Calculated properties

Within r2SCAN meta-GGA, a self-trapped electron in Rb2PbO3 in Pnma (remark: no self-trapped carrier was found) is found to have an E_trap of 0.00 eV.

A self-trapped electron in CaCN2 in R-3m was studied in r2SCAN meta-GGA, where its E_trap equals 0.50 eV, its trap level below the conduction band edge equals 2.81 eV, its energy cost of the lattice distortion equals 2.31 eV and its migration barrier equals 0.50 eV.